Calculated properties

| Crystal | Symmetry | Case | Method | Remark | Result |
|---|---|---|---|---|---|
| Ru(0001)-(2×2) with 0.25 ML of O in hcp sites | - | C atom (in CF; bonded to F, and to 3 Ru of the surface) of reacted CF2 (split into CF (on Ru) and F (on Ru)), surface coverage 0.99 nm⁻² | RPBE ΔSCF on r2SCAN+rVV10 geometries | not checked against measurements; other products may be lower | work-function-corrected C 1s binding energy shift vs. C with 2 bonded F neighbours in CF2 vapour (Φ of the adsorbate-free surface added) -7.84 eV |
| gaseous Rh(NMe2) | - | name: (dimethylamido)rhodium | ωB97M-V//ωB97X-D3(BJ) | spin-contaminated | E(anion//anion) − E(anion//neutral) -0.04 eV |
| wurtzite GaN | - | (0001) film at +3% biaxial strain, single domain | r2SCAN+rVV10 | not checked against measurements | stiffness coefficient C11 311 GPa; stiffness coefficient C12 91 GPa; stiffness coefficient C13 86 GPa; stiffness coefficient C33 343 GPa; stiffness coefficient C44 101 GPa |
| diamond cubic Si | Fd-3m | interstitial Ru, charge -1, spin 1/2, about D2d symmetry, nucleus: Si with 4 Si at 2.35 to 2.36 Å, 4.51 Å from the atom with the most spin, mean of 8 alike | r2SCAN on HSE06 geometries | the isotropic part lacks core polarization | isotropic part of the ²⁹Si hyperfine tensor -18.4 MHz; silicon-29 dipolar hyperfine coupling constant (A∥ − A_iso)/2 -1.52 MHz |
| amorphous multicomponent oxide with In, Ga and Zn cations in a mole ratio of 1:4:1 | - | Ga atom (bonded to 5 O; 3.06 Å from the defect) at an O vacancy holding one H (charge +1; as H on metal; the missing O was bonded to 3 Ga; nearest metals Ga at 1.8 Å, Ga at 2.0 Å, Ga at 2.2 Å, Ga at 3.1 Å and Zn at 3.1 Å) | r2SCAN | such values missed their lab check; a learned potential made the glass | C_Q (e²qQ/h) of ⁷¹Ga -19.4 MHz; quadrupolar asymmetry parameter ηQ 0.85 |
| free-standing Hf0.5Zr0.5O2 slab (parent phase: antipolar orthorhombic Pbca, orientation: (010), cation layers: 5) | - | hkl relative to a 10.0 Å × 5.2 Å × 5.1 Å cell, alternating Hf and Zr cation planes, unpassivated | one-shot HSE06 on r2SCAN+rVV10 orbitals and geometries | not checked against measurements; the k-mesh can miss a band edge | ionisation potential referenced to the higher of the two faces' vacuum levels 9.08 eV; ionisation potential referenced to the lower of the two faces' vacuum levels 8.19 eV; EA (higher-vacuum-level surface) 4.33 eV; E_vac − E_CBM on the side where the vacuum level is lower 3.45 eV; calculated bandgap (counting any surface states) 4.75 eV |
| rutile-structured TiO2 with 2 strontium substituted for titanium and 2 missing oxygen atoms per 8 formula units | - | space group P1, fully optimized lattice, most stable atomic arrangement found | HSE06 on r2SCAN+rVV10 geometries | not checked against measurements; the rutile cell is probably only metastable; the rutile cell is partly reconstructed; functionals give different forms of the rutile cell | calculated bandgap 4.72 eV |
| Sc–O bond cleavage in Sc(OH)2(H2O)-OSc(OH)2(H2O) (a cluster model of Sc2O3) by OH⁻ in aqueous solution | - | hydrolytic pathway, 1 M etchant, 3 added explicit waters | ωB97M-V/SMD//B3LYP-D4 | this method missed its lab check; includes the metal's uptake of water; the metal may hold too few waters; forms with a further bridge, which can be much lower, were left out | electronic complexation energy (reactant complex minus separated reactants) -185.9 kJ/mol; electronic energy of the Sc–O bond-breaking TS with respect to the isolated reactants -141.3 kJ/mol; relative electronic energy of the product complex (separated reactants set to zero) -145.6 kJ/mol |
| pristine Ir(111) | - | Cl atom (bonded to Al) of intact adsorbed AlMeCl2, surface coverage 0.98 nm⁻² | PBEsol ΔSCF on r2SCAN+rVV10 geometries | its lab check passed, but had no case like this | binding energy Eb of the chlorine 2p3/2 level with respect to the Fermi energy after calibration to one experimental line 198.30 eV |
| cross-layer V_Se–F_Se complex in freestanding single-layer 2H-WSe2 | - | - | HSE06 | not checked against measurements | defect formation energy in the neutral charge state, with chemical potentials set by F2 gas and solid Se 2.48 eV |
| amorphous phase of InGaZnO4 | - | reaction In-O + H2O → In-OH + H-O of one molecule with one In-O bond, one In–O bond (2.13 Å, chosen for a low saddle-point energy), In under attack 5-fold coordinated by O, leaving O shared by 1 Ga and 2 In at 94° and 120° to the bond | r2SCAN on r2SCAN+rVV10 geometries | not checked against measurements; a learned potential made the glass; other bonds change too; the search is unsure in glasses with a metal | energy of the pre-reaction complex relative to the gas-phase molecule and the bare glass -0.53 eV |
| fcc Al(111) with 16.3 O atoms per nm², deposited at random and annealed | - | mean of 2 samples, 111 Å² surface cell | LAK + Boltzmann transport | the same calculation in r2SCAN missed its lab check | diffuse scattering fraction 1 - p (0 for specular scattering) 0.826; (ρ − ρ_bulk)·d per surface of a thick film 7.99 μΩ cm nm |